Simulation summary

crystal; case; functional; remark; NQCC C_Q for Ga-71 [MHz]; quadrupolar asymmetry parameter ηQ
InGaZnO4 (amorphous, quench rate = 3 K/ps); "Ga atom (neighbours O at 1.82, 1.84 and 1.96 Å; H at 1.72 and 1.76 Å; nearest metal Zn at 2.89 Å; 1.66 Å from the defect) at an O vacancy holding two H (charge 0; as two H on metals; the missing O was bonded to 2 In, 1 Ga and 1 Zn; nearest metals Ga at 1.7 Å, Zn at 2.0 Å, In at 2.2 Å, In at 2.6 Å and Zn at 3.3 Å)"; r2SCAN meta-GGA; "such values missed their lab check; a learned potential made the glass"; -12.2; 0.84